## TlBiCa2S5 (Cmc21, #36), at a pressure of 6 GPa
PBE0-1/3 results
computed smallest valence-to-conduction band gap at the same k-point: 2.628 eV

## MgAg2I4 (Cmmm, #65)
r²SCAN0 results
computed smallest valence-to-conduction band gap at the same k-point: 2.676 eV

## Al2SSeTe (Cm), on the lattice of Ga2SSeTe
DFT (r2SCAN) results
computed smallest valence-to-conduction band gap at the same k-point: 1.675 eV

## C16H16N2S4 (P-1, #2)
MN15-L results
computed smallest valence-to-conduction band gap at the same k-point: 2.406 eV

## HgCdMg2SeTe3 (Pm, #6)
EV93 results
computed smallest valence-to-conduction band gap at the same k-point: 1.458 eV

## sulfur dioxide (SO2) (Fm-3m, #225)
HSE06+D3(BJ) results
computed smallest valence-to-conduction band gap at the same k-point: 1.637 eV

## CaB2Se4 (I4/m, #87)
MS2 results
computed smallest valence-to-conduction band gap at the same k-point: 2.810 eV

## Ga2Ca3O6 (I4/mmm, #139), uniaxially strained by -2% along [100]
hybrid DFT (HSE06) results
computed smallest valence-to-conduction band gap at the same k-point: 4.079 eV
median optical transition energy: 10.38 eV